DFT-HSE06 gives a configurationally random alloy of (Nb0.625Mo0.375)2O5 (space group C2/c) a computed energy gap of 0.92 eV.

DFT-HSE06 gives a configurationally random alloy of Y0.625Gd0.375TiO3 (space group Pnma) a computed energy gap of 2.12 eV.

DFT-HSE06 gives a configurationally random alloy of (Ga0.25Rh0.75)2O3 (space group R-3c) a computed energy gap of 2.92 eV.

DFT-r2SCAN predicts that S2Sc2Se (space group Immm) has a computed energy gap of 1.57 eV.

r²SCAN+rVV10 gives Cl2HfI4In2 (space group C2/m) a computed energy gap of 2.12 eV.

DFT-HSE06 predicts that a random alloy of Ca2Ge0.625Si0.375O4 (space group Pnma) has a computed energy gap of 5.56 eV.

r²SCAN+rVV10 gives VMoTe4 (space group Cm) a computed energy gap of 0.00 eV.

DFT-HSE06 predicts that a configurationally random alloy of Al3.5Co0.5C3 (space group R-3m) has a computed energy gap of 0.88 eV.